Calculated properties

θ-Al2O3 [C2/m], vacancy of Al, charge -2, spin 1/2, on the Al site with 4 O at a mean 1.77 Å, about Cs symmetry, nucleus: Al with 4 O at 1.73 to 1.77 Å, 3.18 Å from the atom with the most spin | DD-PBE0 on HSE06 geometries (remark: the isotropic part lacks core polarization) | isotropic ²⁷Al HFCC: -0.47 MHz | b(²⁷Al) = (A∥ − A_iso)/2: 0.61 MHz
wurtzite AlN, Cl atom occupying a N lattice site, charge +1, spin 1/2, about Cs symmetry, nucleus: Al with 4 N at 1.85 to 1.92 Å, 4.84 Å from the atom with the most spin | PBEsol on HSE06 geometries (remark: the isotropic part lacks core polarization) | isotropic ²⁷Al HFCC: 29.8 MHz | b(²⁷Al) = (A∥ − A_iso)/2: 1.00 MHz